Formula; Space group; System; Method; Remark; Result
orthorhombic SrCaAg2Au2Si4; C222; -; HSE; -; electronic density of states near the Fermi level (within about 0.2 eV) 0.230 states/eV per atom
rhombohedral Mg4Te7O; R3; -; rMS-RPBEl; doubtful: the cell and its end members may not have kept one structure; enthalpy of mixing ΔH_mix from the Pa-3 end members MgO2 and MgTe2 50.88 meV atom⁻¹
cubic WMoPtAl intermetallic; F-43m; constrained to the WMoNiAl lattice; MACE-MPA-0 (machine-learned potential); without LO-TO splitting; highest phonon wavenumber at q = 0 (without LO–TO splitting) 338 cm-1
hexagonal Ni2InSn intermetallic; P63/mmc; -; BEEF-vdW; -; electronic density of states near the Fermi level (within about 0.2 eV) 0.356 states/eV per atom